Calculated properties

α-PtO2 (P6_3mc), two-dimensional crystal, 4 layers by vdW-DF-cx (remark: doubtful) -> ionization potential 6.97 eV